First-principles data

DFT-PBEsol gives Cs4H2FBr in Pmmm (remark: doubtful: the cell and its end members may not have kept one structure) a mixing enthalpy with respect to Pmmm Cs4H3Br and Pmmm Cs4F3Br of -9.863 meV/atom.